Calculated properties

N replacing O in the TiN(001) / a-SiO₂ / TiN(001) stack with 1.7 O atoms per nm² in excess, site coordinated to 2 Si and 1 Ti, 1.9 Å from the electrode's surface plane at interface 1, 8.6×10¹³ cm⁻²
functional: hybrid DFT (HSE06)
remark: one site in one model
Bader electron transfer from the defect to the electrode: -0.45
Bader charge on N: -2.20 e

interstitial hydrogen in an a-Ta₂O₅ stack contacted on both sides by TiN(001) electrodes, 1.1 Å from the outermost atomic plane of the electrode at interface 1, 8.6×10¹³ cm⁻²
functional: hybrid DFT (HSE06)
remark: one site in one model
Bader electron transfer from the defect to the electrode: 0.34
Bader charge on H: 0.42 e